Calculations on a single quintuple layer of Ga2S2Se in the α-In2Se3 type with S-Ga-Se-Ga-S atomic sheets from the bottom (polar starting point (bottom metal in tetrahedra, top metal in octahedra), relaxed) with r2SCAN+rVV10 (remark: not checked against measurements) yield a Ga-Se distance (Ga with 4 neighbors) of 2.32 Å, a Ga-S distance (Ga with 4 neighbors) of 2.34 Å, a Ga-S distance (Ga with 6 neighbors) of 2.38 Å and a Ga-Se distance (Ga with 6 neighbors) of 2.67 Å.